{"compound": "BiTeI", "space_group": "P3m1", "method": "r2SCAN with spin-orbit coupling", "r2SCAN spin splitting at the valence band maximum [meV]": 219, "Rashba spin-orbit coupling strength at the top of the valence band in r2SCAN [eV Å]": 2.56, "fraction of the valence-band-edge spin texture along a single axis (r2SCAN) [%]": 50, "overall uniaxial spin fraction at the valence band maximum in r²SCAN [%]": 50, "CBM spin splitting (r2SCAN) [meV]": 299}
{"compound": "Na2PtBr6", "space_group": "Fm-3m", "method": "r2SCAN with spin-orbit coupling", "r2SCAN spin splitting at the valence band maximum [meV]": 0.000, "Rashba spin-orbit coupling strength at the top of the valence band in r2SCAN [eV Å]": 0.00, "CBM spin splitting (r2SCAN) [meV]": 0.000, "CBM Rashba splitting parameter calculated with r²SCAN [eV Å]": 0.00, "valley splitting Δv of the valence band edge at the r²SCAN level [meV]": 0.000}
{"compound": "AlGeTe", "space_group": "P-3m1", "method": "r2SCAN with spin-orbit coupling", "r2SCAN spin splitting at the valence band maximum [meV]": 0.000, "Rashba spin-orbit coupling strength at the top of the valence band in r2SCAN [eV Å]": 0.00, "CBM spin splitting (r2SCAN) [meV]": 0.000, "CBM Rashba splitting parameter calculated with r²SCAN [eV Å]": 0.00, "valley splitting Δv of the valence band edge at the r²SCAN level [meV]": 0.000}
{"compound": "Li3SbTe3", "space_group": "P31m", "method": "r2SCAN with spin-orbit coupling", "r2SCAN spin splitting at the valence band maximum [meV]": 38, "Rashba spin-orbit coupling strength at the top of the valence band in r2SCAN [eV Å]": 0.74, "CBM spin splitting (r2SCAN) [meV]": 1, "CBM Rashba splitting parameter calculated with r²SCAN [eV Å]": 0.06, "valley splitting Δv of the valence band edge at the r²SCAN level [meV]": 0.000}
{"compound": "BiGaO3", "space_group": "R3c", "method": "r2SCAN with spin-orbit coupling", "r2SCAN spin splitting at the valence band maximum [meV]": 23, "CBM spin splitting (r2SCAN) [meV]": 90, "CBM Rashba splitting parameter calculated with r²SCAN [eV Å]": 0.63, "uniaxial spin fraction at the CB edge (r2SCAN) [%]": 70, "r2SCAN overall share of conduction-band-edge spins along a single axis [%]": 67}
{"compound": "cubic PbHfO3", "space_group": "Pm-3m", "method": "r2SCAN with spin-orbit coupling", "r2SCAN spin splitting at the valence band maximum [meV]": 0.000, "Rashba spin-orbit coupling strength at the top of the valence band in r2SCAN [eV Å]": 0.00, "CBM spin splitting (r2SCAN) [meV]": 0.000, "CBM Rashba splitting parameter calculated with r²SCAN [eV Å]": 0.00, "valley splitting Δv of the valence band edge at the r²SCAN level [meV]": 0.000}
{"compound": "Hg2TeS", "space_group": "P3221", "method": "r2SCAN with spin-orbit coupling", "r2SCAN spin splitting at the valence band maximum [meV]": 2, "Rashba spin-orbit coupling strength at the top of the valence band in r2SCAN [eV Å]": 0.05, "fraction of the valence-band-edge spin texture along a single axis (r2SCAN) [%]": 96, "overall uniaxial spin fraction at the valence band maximum in r²SCAN [%]": 34, "CBM spin splitting (r2SCAN) [meV]": 7}
{"compound": "Rb3HgF5", "space_group": "C2/c", "method": "r2SCAN with spin-orbit coupling", "r2SCAN spin splitting at the valence band maximum [meV]": 0.000, "Rashba spin-orbit coupling strength at the top of the valence band in r2SCAN [eV Å]": 0.00, "CBM spin splitting (r2SCAN) [meV]": 0.000, "CBM Rashba splitting parameter calculated with r²SCAN [eV Å]": 0.00, "valley splitting Δv of the valence band edge at the r²SCAN level [meV]": 0.000}